Computed values

We ran r²SCAN on Ru7Ni3 in Amm2 and found that its density of states within about 0.2 eV of the Fermi energy is 1.050 states/eV per atom.

We ran PW91 on CaZrTe3 in P63/mmc (remark: doubtful) and found that its density of states within about 0.2 eV of the Fermi energy is 0.461 states/eV per atom.

When dinickel germanide in P6_3/mmc (under 3 GPa) is calculated with GGA-PBEsol, the density of states within about 0.2 eV of the Fermi energy is 0.587 states/eV per atom.

We ran GGA-PBE on LaYNi2O6 in P4/mmm and found that its density of states within about 0.2 eV of the Fermi energy is 0.239 states/eV per atom.

When bcc molybdenum is calculated with GGA-PBE, the density of states within about 0.2 eV of the Fermi energy is 0.632 states/eV per atom, the average band velocity magnitude at EF is 7.829 10⁵ m/s, the Voigt–Reuss–Hill shear modulus is 120.8 GPa, the Young's modulus (Voigt–Reuss–Hill average) is 313.9 GPa, the stiffness matrix element C11 is 465.1 GPa and the stiffness matrix element C12 is 157.8 GPa. In experiments on Mo (Im-3m), the shear modulus is 117 GPa (297 K), the Young's modulus is 324 GPa (wire), the C11 is 465 GPa (bcc, single crystal) and the C12 is 179 GPa (single crystal).

When Li2Ag2Sn2Sb3As in Fmm2 is calculated with GGA-PBEsol, the density of states within about 0.2 eV of the Fermi energy is 0.179 states/eV per atom.

When WMo in Cmmm is calculated with r²SCAN, the density of states within about 0.2 eV of the Fermi energy is 0.477 states/eV per atom and the average band velocity magnitude at EF is 8.069 10⁵ m/s.

When SrFeCO2 in P4/mmm (-4.5% strain applied along the [001] axis) is calculated with revTPSS, the density of states within about 0.2 eV of the Fermi energy is 0.319 states/eV per atom, the spin polarisation near the Fermi level is -8.21 % and the maximum site-projected spin moment is 1.870 Bohr magnetons.

When NiTeSe in P3m1 (-1% strain applied along the [0001] axis) is calculated with GGA-PBEsol, the density of states within about 0.2 eV of the Fermi energy is 0.480 states/eV per atom, the average band velocity magnitude at EF is 5.575 10⁵ m/s, the strain energy Es is 0.489 meV/atom and the tension-positive uniaxial stress is -0.762 GPa.

When TiMoRh3Co3 in P-4m2 is calculated with GGA-PBEsol, the density of states within about 0.2 eV of the Fermi energy is 0.794 states/eV per atom.

When V2Se5 in P2/m (under 3 GPa) is calculated with r²SCAN, the density of states within about 0.2 eV of the Fermi energy is 0.312 states/eV per atom, the spin polarisation near the Fermi level is 61.94 % and the maximum site-projected spin moment is 1.461 Bohr magnetons.

We ran r²SCAN on NbW2Mo in Imm2 (+5.4% shear deformation between [001] and [100]) and found that its density of states within about 0.2 eV of the Fermi energy is 0.419 states/eV per atom.

We ran LDA on RhCoAl2 in P4/mmm and found that its density of states within about 0.2 eV of the Fermi energy is 0.436 states/eV per atom, its average band velocity magnitude at EF is 3.085 10⁵ m/s and its maximum site-projected spin moment is 0.000 Bohr magnetons.

When ScNbH2 in Pmmm (+0.8% strain applied along the [100] axis) is calculated with GGA-PBEsol, the density of states within about 0.2 eV of the Fermi energy is 0.467 states/eV per atom, the strain energy Es is 0.526 meV/atom and the tension-positive uniaxial stress is 1.552 GPa.

When FePtPd6 in P4/mmm (on the lattice of FePtNi6) is calculated with GGA-PBEsol, the density of states within about 0.2 eV of the Fermi energy is 0.984 states/eV per atom, the spin polarisation near the Fermi level is -1.73 % and the maximum site-projected spin moment is 2.758 Bohr magnetons.

When Ga2Cu in P-3m1 (using the Al2Cu cell parameters) is calculated with RPBE, the density of states within about 0.2 eV of the Fermi energy is 0.277 states/eV per atom and the average band velocity magnitude at EF is 10.26 10⁵ m/s.

When purple plague (AuAl2) (under 12 GPa) is calculated with GGA-PBEsol, the density of states within about 0.2 eV of the Fermi energy is 0.288 states/eV per atom and the average band velocity magnitude at EF is 10.98 10⁵ m/s.

When TiSSe in P-6m2 is calculated with optB88-vdW (remark: doubtful), the density of states within about 0.2 eV of the Fermi energy is 0.310 states/eV per atom.

We ran GGA-PBEsol on Mn6FeNi in Pm-3 (remark: doubtful: the average over energy may be far from the value at the Fermi level itself, and can even change the other way) and found that its density of states within about 0.2 eV of the Fermi energy is 1.410 states/eV per atom.

We ran LAK on GeTiCSn in Pmm2 (on the lattice of GeSiCSn) and found that its density of states within about 0.2 eV of the Fermi energy is 0.367 states/eV per atom and its average band velocity magnitude at EF is 6.287 10⁵ m/s.

When D022 TiAl3 in I4/mmm (-1.5% biaxial strain in the (001) plane) is calculated with GGA-PBEsol, the density of states within about 0.2 eV of the Fermi energy is 0.397 states/eV per atom, the average band velocity magnitude at EF is 4.918 10⁵ m/s, the strain energy Es is 6.719 meV/atom and the mean in-plane stress σ∥ (positive = tensile) is -4.378 GPa.

We ran GGA-PBEsol on Ru2RhNiAl4 in R-3m and found that its density of states within about 0.2 eV of the Fermi energy is 0.189 states/eV per atom.

We ran TPSS on KNa3Ga6 in I4mm and found that its density of states within about 0.2 eV of the Fermi energy is 0.060 states/eV per atom.

We ran GGA-PBE on CoNiGe in P3m1 (on the lattice of PdNiGe) and found that its density of states within about 0.2 eV of the Fermi energy is 0.912 states/eV per atom, its spin polarisation near the Fermi level is -38.39 %, its maximum site-projected spin moment is 1.279 Bohr magnetons, its ħω_p (directional average) is 4.005 eV, its free-carrier plasma energy in the ab plane is 4.231 eV and its ωp ∥ c is 3.510 eV.

We ran r²SCAN on safflorite (cobalt diarsenide) in Pnnm and found that its density of states within about 0.2 eV of the Fermi energy is 0.294 states/eV per atom.

We ran LDA on HgGeO3 in R32 (remark: doubtful) and found that its density of states within about 0.2 eV of the Fermi energy is 0.036 states/eV per atom.

We ran GGA-PBEsol on potassium aurate in P-3m1 and found that its density of states within about 0.2 eV of the Fermi energy is 0.488 states/eV per atom and its average band velocity magnitude at EF is 2.663 10⁵ m/s.

When Sn7C in P-43m (-4.5% equibiaxial strain in (001), other strain components zero) is calculated with r²SCAN, the density of states within about 0.2 eV of the Fermi energy is 0.223 states/eV per atom, the strain energy Es is 48.98 meV/atom and the mean in-plane stress σ∥ (positive = tensile) is -6.495 GPa.

When Nb2CIn MAX phase in P63/mmc is calculated with GGA-PBEsol, the density of states within about 0.2 eV of the Fermi energy is 0.442 states/eV per atom.

We ran r²SCAN on CuSnO2 in P4/nmm and found that its density of states within about 0.2 eV of the Fermi energy is 0.349 states/eV per atom.

We ran r²SCAN on TaZr2N3 in I4/mmm (+3% uniaxial strain along [100]) and found that its density of states within about 0.2 eV of the Fermi energy is 0.365 states/eV per atom and its tension-positive uniaxial stress is 8.660 GPa.

We ran rVV10 on ditantalum nitride in P6_3/mmc (using the Re2N cell parameters) and found that its density of states within about 0.2 eV of the Fermi energy is 0.434 states/eV per atom.